DFT results

- free-standing (001) slab of polar orthorhombic (Pca21) HfO2 with 6 cation layers, polar axis c, 1×2 cell, with 2 × (OH⁻ added on the positive face and H⁺ added on the negative face), doped with 2 In for Hf and 1 O vacancy per 52 Å² cell, dopants in the outermost cation layer at the polarization's negative face: r²SCAN+rVV10 (remark: not checked against measurements; sensitive to the arrangement of H) doping-induced shift of the vacuum level at the positive polar face relative to that at the negative polar face -0.08 eV
- a free-standing (001) film of 6 cation layers cut from polar orthorhombic (Pca21) Hf0.5Zr0.5O2, polar axis c, Hf and Zr in alternate planes, 1×2 cell, with 2 × (OH⁻ added on the positive face and H⁺ added on the negative face), doped with 1 Ti for Hf per 53 Å² cell, dopants in the middle layers: r²SCAN on r²SCAN+rVV10 geometries (remark: not checked against measurements; sensitive to the arrangement of H; its sign can depend on which middle layer the dopants took) doping-induced shift of the vacuum level at the positive polar face relative to that at the negative polar face 0.13 eV
- free-standing (001) slab of polar orthorhombic (Pca21) HfO2 with 6 cation layers, polar axis c, 1×2 cell, with 2 × (OH⁻ added on the positive face and H⁺ added on the negative face), doped with 1 La for Hf and 1 F for O per 52 Å² cell, dopants in the outermost cation layer at the polarization's negative face: r²SCAN on r²SCAN+rVV10 geometries (remark: not checked against measurements; sensitive to the arrangement of H) doping-induced shift of the vacuum level at the positive polar face relative to that at the negative polar face 0.23 eV